First-principles data

Q: What does DFT-r2SCAN give for the (100) Mg₂Ru₅B₄ surface (space group #55)?
A: The r2SCAN-calculated energy of nondissociative adsorption of H₂O is -0.90 eV.

Q: What does DFT-r2SCAN give for Pd₆CuZn₂ (space group #136)?
A: The rigidity modulus is 54 GPa and the E is 148 GPa.

Task: estimate the DFT-r2SCAN result for the point defect Nᵢ in Ti3P-type Ta₃Si.
Answer: binding energy for single-N insertion 1.15 eV, excess volume of the cell with one added N atom over the pristine cell 4.3 Å^3 and difference in total cell magnetic moment (with minus without one interstitial N atom) 0.00 μ_B

Task: estimate the DFT-r2SCAN result for the (311̄) Ag₄In₄WO₄(SeO₄)₇ surface (space group #8).
Answer: surface formation energy 0.5 J/m2